Formula  Space group  Case  Theory  Volume in RPBE [Å³ per atom]  Formation energy in RPBE [eV per atom]
La2SeS2  P-3m1  compare: structure  RPBE  29.15  -2.093